Calculated properties

At the DFT (PBE) level, the tantalum chromium boride TaCrB3 (space group Cmcm) (non-spin-polarized) shows an E_f of -0.60 eV atom⁻¹.
At the r2SCAN+D4 level, TaSiTeI7 (space group C2/m) shows an E_f of -0.40 eV atom⁻¹.
At the r2SCAN+rVV10 level, Fe2BrF5 (space group Imm2) shows an E_f of -2.23 eV atom⁻¹.
According to DFT (r2SCAN), the sodium gold telluride NaAuTe (space group P6_3/mmc) (non-spin-polarized) has an E_f of -0.61 eV atom⁻¹.